Calculated properties

MgGeBr6, point defect Sn_{Ge} in a sheet, 1 of 4 replaced by DFT (PBE) → unit-cell parameter a 6.697 Å, height difference Δz between the highest and lowest atoms 3.111 Å, average distance from the dopant site to its 6 nearest neighbors 2.659 Å, per-atom area change ΔA/A_0 1.126 %